| Crystal | Case | Method | Remark | Initial-state oxygen 1s core-electron binding energy minus its mean value in the film without defects [eV] | O 1s binding energy shift without final-state effects, relative to the same atom in the absence of the defect [eV] |
|---|---|---|---|---|---|
| amorphous In-Zn oxide (In:Zn = 5:1) | O atom (bonded to 3 In and 1 Zn; 2.93 Å from the defect) at an O vacancy holding two H (charge +2; as one H on metal and a hydroxyl; the missing O was bonded to 3 In; nearest metals In at 2.0 Å, In at 2.3 Å, In at 2.7 Å, Zn at 2.8 Å and In at 3.5 Å) | DFT (r2SCAN) | not checked against measurements; a learned potential made the glass; without the cell's charged background, about 0.2 eV higher per unit of positive charge; with the core hole its sign may differ | 0.40 | 0.10 |